{"compound": "monoclinic CuCoMnF6", "space_group": "No. 5", "method": "r2SCAN+U", "density ρ [g/cc]": 4.56, "formation energy ΔEcp relative to the most competing phases [meV/atom]": 54}
{"compound": "Ag2V3SeS6", "space_group": "P-62m", "method": "DFT (r2SCAN)", "density ρ [g/cc]": 5.14, "E_coh [eV/atom]": 4.15, "electronic density of states at the Fermi level N(EF) [per eV per atom]": 0.42}